Computed values

With HSE06 on r²SCAN geometries, we obtain for an O atom (bonded to 1 In and 3 Zn; 2.82 Å from the defect) at interstitial H (charge -1; as a hydroxyl; nearest metals Ga at 2.4 Å, Zn at 2.6 Å, In at 2.9 Å, Zn at 3.0 Å and Zn at 3.0 Å) in amorphous phase of In-Ga-Zn-O with 1:3:2 cation stoichiometry (remark: such values missed their lab check; a learned potential made the glass; metals trap two of the electrons, and in HSE06 such forms are almost never as stable as charge +1; includes a lasting rearrangement of the glass) a ¹⁷O quadrupolar coupling constant C_Q of 1.71 MHz.
Calculations on one Bi atom on substrate-free monolayer 1H-MoSe2 with one vacant Mo site (where it lands, in a periodic sheet of 80 atoms) with r²SCAN+rVV10 yield a highest occupied level relative to vacuum on the atom side of -4.86 eV and a lowest unoccupied molecular orbital (LUMO) energy with respect to the vacuum on the atom's side of the sheet of -4.34 eV.
With rev-vdW-DF2, we obtain for the reaction IrO(hfac)* → Ir(hfac)* + O* on Ir(211) (hfac: hexafluoroacetylacetonate) (remark: this method missed its lab check) a forward activation barrier from the adsorbed reactant of 0.67 eV.
Calculations on carbon (Fd-3m) (in shear on (001) along [100], other stresses relaxed) with r2SCAN meta-GGA yield a shear component of the Cauchy stress at an imposed shear strain of 21% of 107.9 GPa, a shear component of the Cauchy stress at an imposed shear strain of 24.5% of 119.5 GPa and a shear component of the Cauchy stress at an imposed shear strain of 28% of 128.2 GPa.
With HSE06 hybrid DFT, we obtain for Se substituting for C (Se_C) in 4H-carborundum (P63mc) (in its lowest form at each charge) (remark: not checked against measurements) a formation energy change ΔE_form at the VBM for defect charge +1 and a -1.5% hydrostatic change in cell volume of 304 meV, a formation energy change ΔE_form at the VBM for defect charge +1 and a +1.5% hydrostatic change in cell volume of -297 meV, a change in defect formation energy at -2% biaxial strain in the (001) plane for charge state +1, with the Fermi level at the VBM of 826 meV, a change in defect formation energy at +2% biaxial strain in the (001) plane for charge state +1, with the Fermi level at the VBM of -648 meV, a strain-induced shift in formation energy for the lowest-energy defect orientation, uniaxial stress along [100], -1% strain, q = +1, E_F = E_VBM of 204 meV and a strain-induced shift in formation energy for the lowest-energy defect orientation, uniaxial stress along [100], +1% strain, q = +1, E_F = E_VBM of -120 meV.
With scalar-relativistic LDA, we obtain for a pair of neutral B and Se atoms in vacuum (lowest electronic state found, head-on collision, by centre-of-mass energy) (remark: not checked against measurements) a closest-approach distance at 1 eV of 1.293 Å, a closest-approach distance at 3 eV of 1.254 Å, a closest-approach distance at 10 eV of 1.155 Å, a closest-approach distance at 30 eV of 0.994 Å, a closest-approach distance at 100 eV of 0.751 Å and a closest-approach distance at 300 eV of 0.538 Å.
Calculations on an O atom (of a hydroxyl; neighbours Ga at 1.87 Å (which has 4 O), Zn at 2.00 Å (4 O); H at 0.989 Å; 0.99 Å from the defect) at interstitial H (charge +1; as a hydroxyl; nearest metals Ga at 2.3 Å, Zn at 2.4 Å, Zn at 2.5 Å, Ga at 2.6 Å and Zn at 3.2 Å) in InGaZnO4 (amorphous, quench rate = 3 K/ps) with HSE06 on r²SCAN geometries (remark: such values missed their lab check; a learned potential made the glass) yield a ¹⁷O quadrupolar coupling constant C_Q of 6.36 MHz and an asymmetry η_Q of the quadrupole coupling tensor of 0.52.
Calculations on the reaction step from Al(CH3)2* and MoF6* to Al(CH3)2F* and MoF5* on the Mo(111) facet with harmonic transition-state theory on r²SCAN+rVV10//rev-vdW-DF2 (remark: the same calculation in rev-vdW-DF2 missed its lab check on barriers; a lower minimum lies just before the saddle) yield a 200 °C forward rate constant per site at unit coverages, log10(k/s⁻¹) of 13.0, a 300 °C forward rate constant per site at unit coverages, log10(k/s⁻¹) of 13.1 and a 400 °C forward rate constant per site at unit coverages, log10(k/s⁻¹) of 13.1.